DFT results

amorphous SiO2 with a surface OH density of 4.1 nm⁻², band of the antisymmetric C-H stretch of CH2 bonded to C and N (mixed with the antisymmetric C-H stretch of CH3 bonded to N; one mode per cell) at the reacting site after the step (O)2Hf(NEtMe)2* + H2O → (O)2Hf(NEtMe)(OH)* + HNEtMe (earlier: Hf(NEtMe)4 binds at O-H and loses NEtMe as HNEtMe, then the grafted group loses NEtMe as HNEtMe to another O-H), in-plane cell area of 1.5 nm² / DFT-PBEsol (remark: one small patch, and a learned potential made the glass; the product may have lower forms) / mean bond length ⟨r⟩ of the stretching bonds: 1.109 Å